DFT results

r2SCAN meta-GGA run on Ru-Al compound Ru2Al3 (I4/mmm), Os substituting for Al (Os_Al), energetically preferred site among the inequivalent ones finished: Bader charge on Os = -0.32 e, local magnetic moment on Os = 1.29 Bohr magnetons, relaxation volume ΔV_rel = 2.3 Å³, shortest Os-Ru interatomic distance = 2.65 Å, shortest Os-Al interatomic distance = 2.80 Å
r2SCAN meta-GGA run on Nb4N3 (I4/mmm), interstitial Os finished: Bader charge on Os = -1.33 e, local magnetic moment on Os = 0 Bohr magnetons, relaxation volume ΔV_rel = 18.1 Å³, shortest Os-Nb interatomic distance = 2.32 Å
r2SCAN meta-GGA run on IrSi (Pnma), Os migration by the interstitial mechanism, axes b < a < c finished: Bader atomic charge of osmium in the transition-state configuration = -0.77 e, local magnetic moment on Os in the transition state = 0 Bohr magnetons, saddle-point relaxation volume = 18.1 Å³, shortest Os-Si interatomic distance at the saddle point = 2.29 Å, shortest Os-Ir interatomic distance at the saddle point = 2.54 Å
r2SCAN meta-GGA run on ruthenium monosilicide (Pm-3m), Os diffusion by exchange with a vacancy, occupying the Ru lattice site, associated with a missing Ru atom finished: QTAIM charge of Os in the ground-state configuration = -1.48 e, Os magnetic moment in the lowest-energy configuration = 0 Bohr magnetons, ΔV_rel (ground state) = -5.2 Å³, d_min(Os-Si) in the lowest-energy configuration = 2.48 Å, d_min(Os-Ru) in the lowest-energy configuration = 2.92 Å
r2SCAN meta-GGA run on nickel disilicide (Fm-3m), Os diffusion by exchange with a vacancy, occupying the Ni lattice site, associated with a missing Ni atom finished: Bader atomic charge of osmium in the transition-state configuration = -1.85 e, local magnetic moment on Os in the transition state = 0 Bohr magnetons, saddle-point relaxation volume = 12.5 Å³, shortest Os-Si interatomic distance at the saddle point = 2.23 Å, shortest Os-Ni interatomic distance at the saddle point = 2.66 Å